DFT results

[LDA] NaLi2TlI4 in Cmmm: mean high-frequency relative permittivity = 4.685, directionally averaged long-wavelength refractive index = 2.165
[rVV10] SiCl4 in I-42m: wavenumber of the lowest-lying optical phonon at the Brillouin zone centre (negative if imaginary) = 65.78 cm^-1
[mTASK] Sm2O2S in P-3m1: electronic density of states near the Fermi level (within about 0.2 eV) = 0.583 states/eV per atom, spin polarisation near the Fermi level = 100 %, largest single-site spin moment (m_max) = 4.982 μB
[r²SCAN] Al6PAs4Sb in P3m1: wavenumber of the lowest-lying optical phonon at the Brillouin zone centre (negative if imaginary) = 41.99 cm^-1, mean κ_lat (T = 300 K) = 38.76 W/(m·K), κ_ph(300 K) perpendicular to the c axis = 48.03 W/(m·K), κ_l,avg (300 K, no isotope scattering) = 39.05 W/(m·K)